Task: estimate the r2SCAN meta-GGA result for CuAsCl in R-3m.
Answer: cell volume per atom 22 A^3/atom

Task: estimate the r2SCAN meta-GGA result for SrTi(BO3)2 in R-3c.
Answer: cell volume per atom 11 A^3/atom